| compound | system | method | remark | log₁₀ of the reaction probability per gas-surface collision at 300 °C, without blocking by the layer |
|---|---|---|---|---|
| decomposition of surface-bound BH3 to surface-bound BH2 and H on Mo(110) with 8.0 coadsorbed O atoms per nm² | 1.12 nm² surface supercell | harmonic transition-state theory on optB88-vdW//rev-vdW-DF2 | the same calculation in rev-vdW-DF2 missed its lab check on clean surfaces' barriers; any barrier to entering the layer is left out | 0.0 |
| the reaction BH3* → BH2* + H* on Rh(111) precovered with 7.0 Cl per nm² | 1.01 nm² cell | harmonic transition-state theory on r2SCAN+rVV10//rev-vdW-DF2 | the same calculation in rev-vdW-DF2 missed its lab check on clean surfaces' barriers; any barrier to entering the layer is left out; the slab's lower magnetic state isn't used | 0.0 |
| reaction Ru(EtCp)(dmpd)* → Ru(cyclo[C(CHCH3)CHCHCHCH])(dmpd)* + H* on Ru(0001) precovered with 5.0 O per nm² | 1.59 nm² cell, dmpd: 2,4-dimethylpentadienyl | harmonic transition-state theory on optB88-vdW//rev-vdW-DF2 | the same calculation in rev-vdW-DF2 missed its lab check on clean surfaces' barriers; the barrier may be too high, as the path starts above the reactants' lowest state; any barrier to entering the layer is left out; may be too fast, as any rise to the separated fragments isn't counted | 0.0 |
| reaction Ir(MeCp)(chd)* → Ir(cyclo[CH2CHCHCHCHCH])(MeCp)* + H* on Ir(111) precovered with 7.4 O per nm² | 1.61 nm² cell, chd: 1,3-cyclohexadiene | harmonic transition-state theory on r2SCAN+rVV10//rev-vdW-DF2 | the same calculation in rev-vdW-DF2 missed its lab check on clean surfaces' barriers; any barrier to entering the layer is left out; may be too fast, as any rise to the separated fragments isn't counted | 0.0 |
| reaction Cu(hfac)2* → Cu(CF3C(O)CC(CF3)O)(hfac)* + H* on Al-terminated θ-CuAl2(001) precovered with 3.8 CH3 per nm² | 1.83 nm² cell, hfac: hexafluoroacetylacetonate | harmonic transition-state theory on RPBE//rev-vdW-DF2 | the surface itself rearranges; the search may have missed a lower arrangement of the layer; may be too fast, as any rise to the separated fragments isn't counted | -17.4 |